Calculated properties

Task: estimate the DFT (PBE) result for LuNi2B2C (I4/mmm) (remark: doubtful: the average over energy may be far from the value at the Fermi level itself, and can even change the other way).
Answer: mean density of states in a window of roughly ±0.4 eV centred on EF 0.409 states/eV per atom

Task: estimate the PBE+D3(BJ) result for La3ScGa2Te9 (lanthanum scandium gallium telluride) (#157).
Answer: formation energy -0.90 eV/atom